[SevenNet-l3i5 (machine-learned potential)] Au₂ZrAl (P4/mmm): formation energy = -0.5 eV atom⁻¹
[SCAN] PbSiO4 (C2221) (remark: doubtful: it includes the strain energy of another functional's geometry): formation energy = -1.8 eV atom⁻¹
[DD-RSH-CAM] RbSrBi (P4/nmm): theoretical energy gap = 1.3 eV
[DFT (PBEsol)] NaBeAs (P6̄m2): formation energy = -0.4 eV atom⁻¹
[r2SCAN meta-GGA] Ba₂SbAsO₇ (Imma): volume per atom = 14 A^3/atom
[r2SCAN meta-GGA] Li₂ZnF₄ (I4/mmm): theoretical energy gap = 5.0 eV
[HSE12] Ti₂ZnGa (I4/mmm), with the lattice vectors of Ti₂ZnSn: average DOS within approximately ±0.2 eV of the Fermi level = 0.604 states/eV per atom, average band velocity magnitude at EF = 4.850 10⁵ m/s
[DFT (PBEsol)] In₅N₂P₂Sb (R3m): formation energy = 0.1 eV atom⁻¹
[r2SCAN meta-GGA] Fe5S4 (I4/m): volume per atom = 15 A^3/atom
[PET-MAD-S 1.6+D3(BJ) (machine-learned potential)] B2ClBr5 (Pm): incompressibility = 8 GPa
[r2SCAN meta-GGA] MgZn3O4 (I4/mmm): lowest photon energy hν with α ≥ 10 μm⁻¹ = 3.969 eV, reflectivity R(λ = 589 nm) = 12.28 %, n at 589 nm = 2.079, extinction coefficient k at 589 nm = 0.000, n at 193 nm = 2.315, extinction coefficient k at 193 nm = 0.743
[r²SCAN+SOC] SrPtZn₂ (R3m): theoretical energy gap = 0.0 eV
[r2SCAN meta-GGA] PbLaZnNbO₆ (R3): wavenumber of the lowest-lying optical phonon at the Brillouin zone centre (negative if imaginary) = 81.15 cm^-1, mean high-frequency relative permittivity = 5.381, long-wavelength index of refraction (isotropic average) = 2.320, double refraction (ne − no) = -0.013
[r²SCAN+D3(BJ)-ATM] YGaAl₂N₄ (Pmm2), +2.4% strain applied along the [010] axis: strain energy per atom = 2.644 meV atom⁻¹, uniaxial stress (tension positive) = 2.778 GPa
[DFT (PBEsol)] V₅Ni (Cmmm), P = 1.5 GPa: average DOS within approximately ±0.2 eV of the Fermi level = 1.201 states/eV per atom
[HSE06 hybrid DFT] FeC₄O₄ (Ibam), with the lattice vectors of RuC₄O₄: theoretical energy gap = 2.7 eV
[GAM] Cs₂Se (Fm3̄m): volume per atom = 54 A^3/atom
[DFT-LDA] LaPbO₂Br (I4mm): average electron effective mass = 0.42 m0
[r2SCAN meta-GGA] Ca₂SnTe₃ (Immm), uniaxial [010] strain of +2%, laterally clamped: strain energy per atom = 3.816 meV atom⁻¹, uniaxial stress (tension positive) = 1.789 GPa
[DFT (PBEsol)] Lu₂AsO₂ (I4/mmm) (remark: without LO-TO splitting): ω_max(Γ) = 600 cm^-1
[r2SCAN meta-GGA] ScGaAlN₃ (Imm2), -0.75% strain applied along the [010] axis: wavenumber of the lowest-lying optical phonon at the Brillouin zone centre (negative if imaginary) = 164.1 cm^-1, Tr(κL)/3 at 300 K = 7.388 W m-1 K-1, average κL at 300 K (isotopically pure) = 7.402 W m-1 K-1
[MACE-MPA-0 (machine-learned potential)] InAg6Al (P-6m2): wavenumber of the lowest-lying optical phonon at the Brillouin zone centre (negative if imaginary) = 39.85 cm^-1
[r2SCAN meta-GGA] YFe₂Ga₂C (P4/mmm), (001) in-plane biaxial strain of +3%, no out-of-plane cell relaxation: average DOS within approximately ±0.2 eV of the Fermi level = 0.585 states/eV per atom, strain energy per atom = 32.67 meV atom⁻¹, average in-plane stress (tensile positive) = 11.97 GPa
[DFT (PBEsol)] LaSr₄ (R3̄m): single-crystal elastic constant C33 = 39.07 GPa, single-crystal elastic constant C44 = 8.31 GPa, Poisson's ratio (Hill) = 0.243, longitudinal sound velocity vl (polycrystalline) = 2.869 km s⁻¹, transverse wave speed cT in a polycrystalline solid = 1.671 km s⁻¹, Debye temperature from elastic constants = 153.3 K
[DFT-LDA] TaNb₂W₂Mo (Amm2): volume per atom = 16 A^3/atom
[MS0] ScIn₂YN₄ (C2/m): average electron effective mass = 0.21 m0
[GW (G₀W₀@r²SCAN)] PNO (Cc): theoretical energy gap = 7.7 eV
[HSE06+D3(BJ)] Zr2SSeTe2 (P3m1): average DOS within approximately ±0.4 eV of the Fermi level = 0.189 states/eV per atom
[PET-OMAD-S (machine-learned potential)] RbYS₂ (R3̄m), P = 2 GPa: Tr(κL)/3 at 300 K = 5.436 W m-1 K-1, phonon thermal conductivity perpendicular to the c-axis at 300 K = 5.984 W m-1 K-1, κL,c(300 K) = 4.340 W m-1 K-1, average κL at 300 K (isotopically pure) = 5.498 W m-1 K-1
[sX-LDA] ScHf₃Zr₂ (P6̄2m): average DOS within approximately ±0.2 eV of the Fermi level = 0.576 states/eV per atom
[DFT (PBEsol)] marcasite-type FeSe2 (Pnnm): Debye temperature from elastic constants = 486.3 K; vs observed: Debye temperature 366 K (calorimetric, near 0 K, from T^3 law)
[PET-OMAD-S (machine-learned potential)] rock-salt ZrC, (110) in-plane biaxial strain of +3%, no out-of-plane cell relaxation (remark: without LO-TO splitting): ω_max(Γ) = 369 cm^-1; vs observed: unstrained ZrC (Fm-3m): zone-centre TO phonon 13 THz (zone-centre optical mode, TO and LO not distinguished)